First-principles data

- Σ29 (520)[001] symmetric tilt grain boundary in diamond-cubic Si: HSE06 (remark: not checked against measurements) grain-boundary energy, γ_GB 0.529 J m⁻²
- single Hf atom on free-standing ML 1T-PtS2 with a top-bottom S vacancy pair at the shortest possible separation: RPBE on r²SCAN+rVV10 geometries (remark: not checked against measurements; may not be converged; the empty opening is metastable; leaving the opening costs more; a lower state that displaces an atom of the sheet isn't counted; a site away from the opening is lower) E_b for penetration through the sheet, from the most stable site 0.69 eV
- Pca2_1 Hf0.5Zr0.5O2:(Gd,Ti) with 12.5% Gd and 6.25% Ti on the cation sublattice and 3.12% charge-compensating V_O on the O sublattice, stress-free, Hf13Zr13Gd4Ti2O62 SQS supercell, one configuration: LDA (remark: not checked against measurements; the polar phase is strongly distorted) average ion-clamped dielectric constant ε_∞ 5.30
- bare W(110) slab, reaction Mo(CO)6 → Mo(CO)5* + CO* at a full inhibitor layer of butyltrihydroxysilane (bound by Si(nBu)(OH)3 → SiC4H11O3* + ½ H2; 5.4 per nm²), less one molecule per cell,, 1.48 nm² slab cell, gas phase at 10 Pa: transition-state theory on r²SCAN+rVV10 (remark: not checked against measurements; from a constrained structure, not a true saddle; the inhibitors move aside, over an unknown barrier; the reference layer relaxed to a lower form; with estimated vibrations) E_a(from adsorbed state, 250 °C) in the Arrhenius rate law 1.54 eV, log10(A / s⁻¹) for the reaction from the adsorbed state at 250 °C 10.0, log10 of the first-order rate constant for reaction of the adsorbed species, in s⁻¹, at 250 °C -4.8, log10 of the gross forward rate per site in s⁻¹ at 250 °C, not corrected for the reverse reaction -12.5
- ZrF4 (bulk) (C2/c), etch reaction ZrF4(s) + 3 Hhfac(g) → ZrF(hfac)3(g) + 3 HF(g): r²SCAN+rVV10 ΔE_rxn per atom removed (overall reaction) 2.08 eV
- Σ67 (972)[-111] symmetric tilt grain boundary in fcc Al: r²SCAN + Landauer transport (remark: this method missed its lab check) area-specific resistance 0.375 fΩ m², mean electron reflection probability 34.1 %, area-normalized Landauer conductance 0.9090 ×10¹⁵ S/m²
- gas-phase reaction MoO2Br2 + H2 → MoO2HBr + HBr: r²SCAN-D4//PBE0-D3(BJ) (remark: not checked against measurements) one-step barrier height in enthalpy at 298 K with respect to the free reactants 146.3 kJ mol⁻¹
- a-Si3N4 with 4.3 NH2/nm² and 4.3 NH/nm², reaction N-[C3H7Cl2Si]* + HfCp(NMe2)3 → N-Hf(C5H5)(NMe2)2* + [C3H7Cl2Si]NMe2 (HfCp(NMe2)3 = (cyclopentadienyl)tris(dimethylamido)hafnium) at a full inhibitor layer of trichloro(propyl)silane (bound by Si(nPr)Cl3 + H* → SiC3H7Cl2* + HCl; 2.6 per nm²), less one molecule per cell,, 1.16 nm² periodic slab model: r²SCAN+rVV10 (remark: not checked against measurements; from a constrained structure, not a true saddle; its edge-sharing tetrahedra may be unusually reactive; one patch of a glass that a learned potential made; the slab has a lower form) ΔE_TS (vs. separated reactants) 3.01 eV, activation energy E_a referenced to the adsorbed state 3.73 eV